Within r2SCAN, Nb₃CrS₆ [P6₃22] is found to have a density of 4.91 g cm⁻³, a formation energy ΔEcp relative to the most competing phases of -40 meV atom⁻¹, a cohesive energy (E_coh) of 5.37 eV atom⁻¹ and a DOS at EF of 0.13 per eV per atom.
Li2MgZrO4 [I-4m2] was studied in r2SCAN+rVV10, where its density equals 4.09 g cm⁻³, its formation energy ΔEcp relative to the most competing phases equals 15 meV atom⁻¹ and its cohesive energy (E_coh) equals 5.79 eV atom⁻¹.
Within r2SCAN, Cd₇Sm₂ [P3̄m1] is found to have a density of 8.61 g cm⁻³, a formation energy ΔEcp relative to the most competing phases of 57 meV atom⁻¹ and a DOS at EF of 0.31 per eV per atom.
Within r2SCAN+rVV10, ThBaN₂ [R3̄m] is found to have a density of 8.37 g cm⁻³, a formation energy ΔEcp relative to the most competing phases of 30 meV atom⁻¹ and a cohesive energy (E_coh) of 6.01 eV atom⁻¹.
V₃Ta₂Si₃ [Ibam] was studied in r2SCAN, where its density equals 8.83 g cm⁻³, its formation energy ΔEcp relative to the most competing phases equals 47 meV atom⁻¹, its cohesive energy (E_coh) equals 6.10 eV atom⁻¹ and its DOS at EF equals 0.52 per eV per atom.
Nb₂CuTe₄ [P2₁/m] was studied in r2SCAN+rVV10, where its density equals 7.27 g cm⁻³, its formation energy ΔEcp relative to the most competing phases equals 27 meV atom⁻¹, its cohesive energy (E_coh) equals 4.40 eV atom⁻¹ and its DOS at EF equals 0.45 per eV per atom.
IrTaTi₄ [C2/m] was studied in r2SCAN, where its density equals 9.59 g cm⁻³, its formation energy ΔEcp relative to the most competing phases equals 21 meV atom⁻¹, its cohesive energy (E_coh) equals 6.00 eV atom⁻¹ and its DOS at EF equals 1.06 per eV per atom.
Within r2SCAN+rVV10, Ge₅Se₇ [C2/m] is found to have a density of 5.47 g cm⁻³, a formation energy ΔEcp relative to the most competing phases of 100 meV atom⁻¹, a cohesive energy (E_coh) of 3.44 eV atom⁻¹ and a DOS at EF of 0.26 per eV per atom.
Within r2SCAN, CuWTi [P4/nmm] is found to have a density of 11.23 g cm⁻³, a formation energy ΔEcp relative to the most competing phases of -7 meV atom⁻¹, a cohesive energy (E_coh) of 5.64 eV atom⁻¹ and a DOS at EF of 0.50 per eV per atom.
Co₃Y₂Si [R3̄m] (treated as non-magnetic) was studied in r2SCAN, where its density equals 7.05 g cm⁻³, its cohesive energy (E_coh) equals 4.77 eV atom⁻¹ and its DOS at EF equals 0.861 per eV per atom.
Within r2SCAN, In₃NbTi₄ [I4/mmm] is found to have a density of 7.08 g cm⁻³, a formation energy ΔEcp relative to the most competing phases of 6 meV atom⁻¹, a cohesive energy (E_coh) of 4.28 eV atom⁻¹ and a DOS at EF of 0.48 per eV per atom.
InAl4Sb5 [Imm2] was studied in r2SCAN+rVV10, where its density equals 4.57 g cm⁻³, its formation energy ΔEcp relative to the most competing phases equals 3 meV atom⁻¹ and its cohesive energy (E_coh) equals 3.39 eV atom⁻¹.
Ga₂Pt₂Mg [P3̄m1] was studied in r2SCAN, where its density equals 10.91 g cm⁻³, its formation energy ΔEcp relative to the most competing phases equals 8 meV atom⁻¹, its cohesive energy (E_coh) equals 4.49 eV atom⁻¹ and its DOS at EF equals 0.31 per eV per atom.
Pd2Te3 [R-3m] was studied in r2SCAN+rVV10, where its density equals 8.37 g cm⁻³, its formation energy ΔEcp relative to the most competing phases equals 20 meV atom⁻¹, its cohesive energy (E_coh) equals 3.59 eV atom⁻¹ and its DOS at EF equals 0.36 per eV per atom.
GaS2 [P-1] was studied in r2SCAN+rVV10, where its density equals 3.34 g cm⁻³, its formation energy ΔEcp relative to the most competing phases equals 118 meV atom⁻¹ and its cohesive energy (E_coh) equals 3.62 eV atom⁻¹.
ordered Mg₀.₂Hg₀.₈Te [I4̄] was studied in r2SCAN+rVV10, where its density equals 7.06 g cm⁻³, its formation energy ΔEcp relative to the most competing phases equals 10 meV atom⁻¹ and its cohesive energy (E_coh) equals 2.04 eV atom⁻¹.
WSn₃O₆ [R3̄] was studied in r2SCAN, where its density equals 7.13 g cm⁻³, its formation energy ΔEcp relative to the most competing phases equals 125 meV atom⁻¹ and its cohesive energy (E_coh) equals 5.13 eV atom⁻¹.
langbeinite-type Zr₂Ba₂Si₃O₁₂ was studied in r2SCAN, where its density equals 4.42 g cm⁻³, its formation energy ΔEcp relative to the most competing phases equals 23 meV atom⁻¹ and its cohesive energy (E_coh) equals 6.70 eV atom⁻¹.
Within r2SCAN+rVV10, AlZnSbTe [R3m] is found to have a density of 4.94 g cm⁻³ and a cohesive energy (E_coh) of 3.06 eV atom⁻¹.
Within r2SCAN, Pt₂MgTb₂ [P4/mbm] is found to have a density of 11.03 g cm⁻³, a formation energy ΔEcp relative to the most competing phases of 37 meV atom⁻¹ and a DOS at EF of 0.66 per eV per atom.
Within r2SCAN, Sc4Hf3O12 [P-1] is found to have a density of 6.84 g cm⁻³, a formation energy ΔEcp relative to the most competing phases of 17 meV atom⁻¹ and a cohesive energy (E_coh) of 7.47 eV atom⁻¹.
Sc₁₇MgCu₁₈O₃₆ [P3̄m1] was studied in r2SCANh, where its density equals 4.59 g cm⁻³ and its formation energy ΔEcp relative to the most competing phases equals 12 meV atom⁻¹.
Within r2SCAN+rVV10, Y₂Te₂Se [R3̄m] is found to have a density of 5.31 g cm⁻³, a formation energy ΔEcp relative to the most competing phases of 102 meV atom⁻¹ and a cohesive energy (E_coh) of 5.02 eV atom⁻¹.
When Ag2In2SiSe6 (Cc) is measured, the density is 5.5941 g/cm³ (monoclinic, calculated from X-ray cell). Ag2In2SiSe6 [Cc] was studied in r2SCAN+rVV10, where its density equals 5.57 g cm⁻³, its formation energy ΔEcp relative to the most competing phases equals -19 meV atom⁻¹ and its cohesive energy (E_coh) equals 3.48 eV atom⁻¹.